First-principles data

| Crystal | Space group | Case | Theory | Result |
|---|---|---|---|---|
| SnInTi6 | P-6m2 | - | SCAN+rVV10 | density of states within about 0.2 eV of the Fermi energy 0.822 states/eV per atom |
| GaAgPtPd | I4/mmm | under biaxial strain of +2% in the (001) plane | vdW-DF-cx | density of states within about 0.2 eV of the Fermi energy 0.308 states/eV per atom |
| GaCdZr4 | I422 | uniaxially strained by +2% along [110] | HSEsol+SOC | density of states within about 0.2 eV of the Fermi energy 0.540 states/eV per atom; E_strain 3.637 meV atom⁻¹; uniaxial stress (tension positive) 2.808 GPa |
| InAg2 | Cmcm | +1.5% (001) biaxial strain, out-of-plane dimension fixed | v2-sregTM | density of states within about 0.2 eV of the Fermi energy 0.278 states/eV per atom |